Computed values

* Ba<sub>3</sub>HfTi<sub>2</sub>O<sub>9</sub> in P4/mmm, at 3 GPa: DFT-PBEsol average volume per atom 13.0 Å³/atom
* RuTeSe in Pmn2<sub>1</sub>: WC formation energy per atom -0.40 eV per atom